{"formula": "barium gallium oxide (Ba12Ga3O4)", "sg": "Im-3", "case": "(111)-oriented surface", "xc": "r2SCAN+rVV10", "γ_surf [J/m²]": 0.56}
{"formula": "Cd6 S1 Te5", "sg": "Cm", "case": "(101)-oriented surface", "xc": "r2SCAN+rVV10", "γ_surf [J/m²]": 0.39}
{"formula": "Na2BiNbO6", "sg": "R-3", "case": "(0001) surface", "xc": "r2SCAN", "γ_surf [J/m²]": 0.40}
{"formula": "As1 Ga1 Ge4 Ta3", "sg": "C2", "case": "(131)-oriented surface", "xc": "r2SCAN", "γ_surf [J/m²]": 1.40}
{"formula": "calcium magnesium tin sulfide (CaMgSnS4)", "sg": "Pmc21", "case": "(110)-oriented surface", "xc": "r2SCAN+rVV10", "γ_surf [J/m²]": 0.83}
{"formula": "Ni1 P1 Se1", "sg": "P213", "case": "(100)-oriented surface, non-spin-polarized", "xc": "r2SCAN", "γ_surf [J/m²]": 0.50}
{"formula": "Br5 Cd2 Li5 Mg2 Te5 Zn1", "sg": "Pmm2", "case": "(100)-oriented surface", "xc": "r2SCAN", "γ_surf [J/m²]": 0.27}
{"formula": "Al6 In8 P16 Si1 Zn1", "sg": "P-4", "case": "(100)-oriented surface", "xc": "r2SCAN+rVV10", "remark": "may be polar", "γ_surf [J/m²]": 1.01}
{"formula": "iron vanadium nitride (FeV3N4)", "sg": "P63/mmc", "case": "(10-11)-oriented surface", "xc": "r2SCAN", "γ_surf [J/m²]": 2.68}
{"formula": "magnesium zirconium nitride (Mg2Zr3N5)", "sg": "Cmmm", "case": "(001)-oriented surface", "xc": "r2SCAN", "γ_surf [J/m²]": 1.37}
{"formula": "Cr6 Mn4 Si2 Te15", "sg": "P31m", "case": "(0001)-oriented surface", "xc": "r2SCAN+rVV10", "γ_surf [J/m²]": 0.12}
{"formula": "Ge11 Hf1 S24", "sg": "P2", "case": "(101)-oriented surface", "xc": "r2SCAN+rVV10", "γ_surf [J/m²]": 0.72}